Computed values

Compound, System, Theory, Remark, Thermochemical threshold Eth(0 K) [eV]
gas-phase dissociative ionization e⁻ + BMe3(NCMe) → BMe3 + MeCN⁺ + 2 e⁻, NCMe: acetonitrile, B2GP-PLYP-D3(BJ)//ωB97X-D3(BJ), not checked against measurements, 12.19
the gas-phase ion-pair formation e⁻ + CuH(acac) → Cu(acac)⁺ + H⁻ + e⁻, acac: acetylacetonato, B2GP-PLYP-D3(BJ)//ωB97X-D3(BJ), not checked against measurements, 9.09
the gas-phase dissociative ionization e⁻ + CrOCl → CrO + Cl⁺ + 2 e⁻, -, B2GP-PLYP-D3(BJ)//ωB97X-D3(BJ), not checked against measurements; spin-contaminated, 17.32
the gas-phase ion-pair formation e⁻ + WF4 → WF3⁺ + F⁻ + e⁻, -, ωB97M-V//ωB97X-D3(BJ), not checked against measurements; a ground state's spin is unsure; spin-contaminated, 10.55
gas-phase dissociative electron attachment e⁻ + SbH2(tBu) → SbH(tBu)⁻ + H, -, ωB97M-V//ωB97X-D3(BJ), not checked against measurements, 1.58
gas-phase ion-pair formation e⁻ + MoCp2(NH2)2 → MoCp2(NH2)⁺ + NH2⁻ + e⁻, -, B2GP-PLYP-D3(BJ)//ωB97X-D3(BJ), not checked against measurements, 6.50
the gas-phase dissociative electron attachment e⁻ + Bi(OH) → Bi + OH⁻, -, ωB97M-V//ωB97X-D3(BJ), not checked against measurements, 1.06
gas-phase ion-pair formation e⁻ + MoMeCl3 → MoMeCl2⁺ + Cl⁻ + e⁻, -, PBE0-D3(BJ)//ωB97X-D3(BJ), not checked against measurements, 8.60
gas-phase dissociative ionization e⁻ + PH2(NHtBu) → PH2⁺ + NHtBu + 2 e⁻, -, ωB97M-V//ωB97X-D3(BJ), not checked against measurements, 12.78
electron-attachment-induced fragmentation of vapor-phase CFI into CI⁻ and neutral F, -, r²SCAN-D4//ωB97X-D3(BJ), not checked against measurements, 3.09
gas-phase dissociative electron attachment e⁻ + Rh(hfac)(C2H4)2 → Rh(hfac)(C2H4)⁻ + C2H4, hfac: hexafluoroacetylacetonato, PBE0-D3(BJ)//ωB97X-D3(BJ), not checked against measurements, -0.07
gas-phase dissociative electron attachment e⁻ + GeCl3(OMe) → GeCl3⁻ + OCH3, -, ωB97M-V//ωB97X-D3(BJ), not checked against measurements, -0.30
gas-phase dissociative electron attachment e⁻ + MoCpH2 → MoCpH + H⁻, -, ωB97M-V//ωB97X-D3(BJ), not checked against measurements; a ground state's spin is unsure, 2.05
the gas-phase dissociative ionization e⁻ + CClBr3 → CClBr2 + Br⁺ + 2 e⁻, -, B2GP-PLYP-D3(BJ)//ωB97X-D3(BJ), this method's mean absolute error is over its lab check's limit, 13.90
dipolar dissociation (DD) channel e⁻ + InHI → I⁻ + [InH]⁺ + e⁻ (gas phase), -, CCSD(T)//ωB97X-D3(BJ), not checked against measurements, 6.60
the gas-phase dissociative electron attachment e⁻ + BCl(NMe2)2 → BCl(NMe2)⁻ + NMe2, -, B2GP-PLYP-D3(BJ)//ωB97X-D3(BJ), not checked against measurements, 4.27